First-principles data

hexagonal Al5Mo (#182) by HSE06 => average DOS within approximately ±0.4 eV of the Fermi level 0.160 states/eV per atom
VRuNiGa (I-4m2), (100) surface, 3.8 Å film by GGA-PBEsol => γ_surf 2.44 J m⁻²